According to RPBE//rev-vdW-DF2, CuCl on the Al/Cu-terminated η2-CuAl(001) surface, with a the longest and b the shortest cell axis (remark: the same calculation in rev-vdW-DF2 missed its lab check) has an E_ads (negative if bound) of -2.84 eV and a formation energy (reference species: Cu(s), HCl(g), H2(g)) of -1.21 eV. At the optB88-vdW//rev-vdW-DF2 level, NH3 adsorbed on Rh(211) precovered with 1.7 (Cp) per nm² (1.78 nm² cell) (remark: the same calculation in rev-vdW-DF2 missed its lab check on clean surfaces; the search may have missed a lower arrangement of the layer) shows an E_ads (negative if bound) of -1.01 eV. According to optB88-vdW//rev-vdW-DF2, SiH3N(CH3)2 adsorbed on Ru/Si-terminated CsCl-type RuSi(110) precovered with 2.1 tmm per nm² (0.97 nm² cell, tmm: trimethylenemethane) (remark: the same calculation in rev-vdW-DF2 missed its lab check on clean surfaces; an adsorbed state may be short-lived; it may split as it lands) has an E_ads (negative if bound) of -1.74 eV and a shift in adsorption energy vs. the clean surface (positive if weaker) of 0.20 eV. At the r2SCAN+rVV10 level, Hf(NMe2)4 adsorbed on graphite(0001) (non-dissociative adsorption, θ = 0.77 nm⁻²) (remark: not checked against measurements) shows an adsorption energy E_ads (negative = exothermic) of -0.78 eV. According to r2SCAN+rVV10, Ti(OiPr)4 adsorbed on fluorinated rutile TiO2(110), with 5.2 terminal F and 5.2 bridging F per nm² (non-dissociative adsorption, θ = 0.65 nm⁻²) (remark: not checked against measurements; partly dissociated, with a bond stretched by over 18%; depends on the slab's thickness; the surface is metastable, as it has a lower form; at best metastable, as a reacted form is lower in r2SCAN+rVV10) has an adsorption energy E_ads (negative = exothermic) of -1.01 eV. According to rev-vdW-DF2//r2SCAN+rVV10, BCl3 on pristine rutile-type GeO2(110) (non-dissociative adsorption, θ = 0.93 nm⁻²) (remark: not checked against measurements; depends on the slab's thickness; at best metastable, as a reacted form is lower in r2SCAN+rVV10) has an adsorption energy E_ads (negative = exothermic) of -0.58 eV. According to rev-vdW-DF2, O2 adsorbed on the Ir(211) surface with 1.6 preadsorbed Cp ligands per nm² (slab cell with a surface area of 1.82 nm²) (remark: this method missed its lab check on clean surfaces) has an E_ads (negative if bound) of -2.61 eV. At the r2SCAN+rVV10 level, hexafluorobutadiene adsorbed on hydroxylated monoclinic HfO2(001), with 7.6 bridging OH per nm² (coverage 0.95 per nm², intact) (remark: not checked against measurements; at best metastable, as a reacted form is lower in r2SCAN+rVV10) shows an adsorption energy E_ads (negative = exothermic) of -0.79 eV. At the r2SCAN+rVV10//rev-vdW-DF2 level, SiH3Cl adsorbed on a CoSi(100) surface terminated by cobalt and silicon and already carrying 1.9 cyclopentadienyl ligands per square nanometer (slab cell with a surface area of 1.56 nm²) (remark: the same calculation in rev-vdW-DF2 missed its lab check on clean surfaces; it may split as it lands; the slab's lower magnetic state isn't used) shows an E_ads (negative if bound) of -1.90 eV. According to HSE06-D3//r2SCAN+rVV10, freestanding monolayer h-BN with adsorbed SF6 (non-dissociative adsorption, θ = 0.74 nm⁻²) (remark: not checked against measurements) has an adsorption energy E_ads (negative = exothermic) of -0.20 eV. According to HSE06-D3//r2SCAN+rVV10, WCl5 adsorbed on bare InP(110) (coverage 0.68 per nm², intact) (remark: the same calculation in r2SCAN+rVV10 missed its lab check) has an adsorption energy E_ads (negative = exothermic) of -2.44 eV. At the rev-vdW-DF2 level, adsorbed Si2H6 on Me-amd-precovered (2.4 nm⁻²) Ru(10-15) (1.69 nm² cell, Me-amd: N,N'-dimethylacetamidinate) (remark: this method missed its lab check on clean surfaces; an adsorbate has partly split; an adsorbed state may be short-lived; it may split as it lands) shows an E_ads (negative if bound) of -4.01 eV. At the rev-vdW-DF2//r2SCAN+rVV10 level, OH on fluorinated α-Al2O3(1-102), terminal F density 8.2 nm⁻², bridging F density 8.2 nm⁻² (non-dissociative adsorption, θ = 0.82 nm⁻²) (remark: not checked against measurements; the gap nearly closes, so it's sensitive to the cell and method; the surface is metastable, as it has a lower form; a bond of the surface opens) shows an adsorption energy E_ads (negative = exothermic) of -1.84 eV. According to RPBE//rev-vdW-DF2, HI adsorbed on Mo(110) precovered with 5.3 I per nm² (1.12 nm² cell) (remark: the same calculation in rev-vdW-DF2 missed its lab check on clean surfaces) has an E_ads (negative if bound) of 0.26 eV. At the optB88-vdW//rev-vdW-DF2 level, HCl adsorbed on Cl-precovered (9.2 nm⁻²) Si-terminated TaSi2(10-12) (slab cell with a surface area of 1.53 nm²) (remark: the same calculation in rev-vdW-DF2 missed its lab check on clean surfaces; the surface itself rearranges; the layer has a lower arrangement that the search missed; may include a further rebuilding of the surface; the layer is metastable) shows an E_ads (negative if bound) of -0.26 eV and a shift in adsorption energy vs. the clean surface (positive if weaker) of 0.01 eV. At the r2SCAN+rVV10 level, ClF3 adsorbed on hydroxylated β-Ga2O3(010), with 5.8 terminal OH and 5.8 bridging OH per nm² (coverage 0.73 per nm², intact) (remark: not checked against measurements; partly dissociated, with a bond stretched by over 18%; at best metastable, as a reacted form is lower in r2SCAN+rVV10) shows an adsorption energy E_ads (negative = exothermic) of -1.27 eV. According to rev-vdW-DF2, atomic Cl adsorbed on Si-terminated Mo3Si(110) precovered with 4.4 Cl per nm² (1.35 nm² cell) (remark: this method missed its lab check on clean surfaces) has an E_ads (negative if bound) of -3.40 eV and a shift in adsorption energy vs. the clean surface (positive if weaker) of -0.05 eV. At the rev-vdW-DF2//r2SCAN+rVV10 level, SiH2I2 adsorbed at the bare (10-10) facet of AlN (non-dissociative adsorption, θ = 1.08 nm⁻²) (remark: not checked against measurements; at best metastable, as a reacted form is lower in r2SCAN+rVV10) shows an adsorption energy E_ads (negative = exothermic) of -2.99 eV. At the optB88-vdW//rev-vdW-DF2 level, WF6 adsorbed on Si-terminated tetragonal WSi2(112) precovered with 4.8 I per nm² (1.24 nm² cell) (remark: the same calculation in rev-vdW-DF2 missed its lab check on clean surfaces) shows an E_ads (negative if bound) of -0.34 eV. According to ωB97M-V//r2SCAN+rVV10, WOCl4 adsorbed on bare monoclinic ZrO2(-111) (coverage 0.75 per nm², intact) (remark: not checked against measurements; partly dissociated, with a bond stretched by over 18%) has an adsorption energy E_ads (negative = exothermic) of -3.34 eV. According to RPBE-D3//r2SCAN+rVV10, Hf(NMe2)4 adsorbed on GaN(0001), with three F for every four top Ga atoms (non-dissociative adsorption, θ = 0.95 nm⁻²) (remark: not checked against measurements; partly dissociated, with a bond stretched by over 18%; the slab has an unscreened polarization field; a bond of the surface opens) has an adsorption energy E_ads (negative = exothermic) of -4.30 eV. At the rev-vdW-DF2 level, CH3 adsorbed on Si-terminated CoSi2(111) precovered with 1.8 PF3 per nm² (1.12 nm² cell) (remark: this method missed its lab check on clean surfaces) shows an E_ads (negative if bound) of -2.32 eV and a shift in adsorption energy vs. the clean surface (positive if weaker) of 0.03 eV. According to rev-vdW-DF2//r2SCAN+rVV10, Ti(NMe2)4 adsorbed on Si0.5Ge0.5(100), with OH on each dimer's Si and H on its Ge, on alternate sides of the row (non-dissociative adsorption, θ = 0.82 nm⁻²) (remark: not checked against measurements; one random arrangement of the alloy) has an adsorption energy E_ads (negative = exothermic) of -0.91 eV. According to rev-vdW-DF2, H2 adsorbed on Si-terminated PtSi(011) (axes b < a < c) precovered with 11.4 F per nm² (1.58 nm² cell) (remark: this method missed its lab check on clean surfaces; the surface itself rearranges; the layer rearranges into a lower form than its reference; an adsorbed state may be short-lived; the search may have missed a lower arrangement of the layer; may include a further rebuilding of the surface; the layer is metastable) has an E_ads (negative if bound) of -0.06 eV and a shift in adsorption energy vs. the clean surface (positive if weaker) of -0.01 eV.